Q: What does r2SCAN+rVV10 give for ZnEt2 adsorbed on bare amorphous InGaZnO4 (coverage 0.86 per nm², intact) (remark: one small patch, and a learned potential made the glass; at best metastable, as a reacted form is lower in r2SCAN+rVV10)?
A: The deformation energy of the surface is 0.65 eV, the deformation energy of the adsorbate is 1.14 eV, the interaction energy of the deformed adsorbate and surface is -3.52 eV and the nonlocal dispersion term of the adsorption energy is -0.47 eV.

Task: estimate the HSE06 result for an As–vacancy defect pair (AsSi–VO) in low quartz (SiO₂) (ground-state structure at each charge state q) (remark: not checked against measurements).
Answer: relaxation volume (charge -1, Fermi level at the valence band top) 5.1 Å³, relaxation volume (charge -1, Fermi level at the conduction band bottom) -11.7 Å³, slope of the formation energy with tensile biaxial strain in the (001) plane (charge -1, Fermi level at the valence band top) -15 meV/%, slope of the formation energy with tensile strain under uniaxial stress along [100] (charge -1, Fermi level at the valence band top, minimum over orientations) -41 meV/% and slope of the formation energy with tensile strain under uniaxial stress along [100] (charge -1, Fermi level at the valence band top, maximum over orientations) 25 meV/%